Simulation summary

| Crystal | System | Theory | Remark | Result |
|---|---|---|---|---|
| a-InGaZnO₄ at a low density of 5.24 g/cm³ | O atom (of a hydroxyl; neighbours Zn at 2.08 Å (which has 4 O), In at 2.21 Å (6 O), In at 2.47 Å (6 O); H at 0.976 Å; 0.98 Å from the defect) at an O vacancy holding two H (charge +2; as one H on metal and a hydroxyl; the missing O was bonded to 1 In, 1 Ga and 1 Zn; nearest metals Ga at 1.6 Å, Zn at 2.0 Å, Zn at 3.0 Å, In at 3.0 Å and In at 3.6 Å) | r2SCAN ΔSCF | a learned potential made the glass; without the cell's charged background, about 0.2 eV higher per unit of positive charge | O 1s core-level shift (CLS) from the mean O binding energy in the pristine film 1.88 eV |
| α-quartz silica | (C_Si + Ge_Si) complex, charge 0, atom: O with 1 C at 1.41 Å and 1 Ge at 1.77 Å, 1.4 Å from the defect | PBEsol ΔSCF on r2SCAN geometries | such values missed their lab check | O 1s core-level shift relative to the perfect crystal 0.25 eV |